Computed values

DFT-r2SCAN predicts that Cu substituting for Al at the Σ11 (113)[1-10] symmetric tilt grain boundary in L12 Al3Sc (substituting for Al 2.5 Å from the boundary plane, one solute atom per 1.11 nm²) (remark: not checked against measurements) has an E_seg relative to a substitutional site in bulk Al3Sc (negative if bound) of 0.20 eV.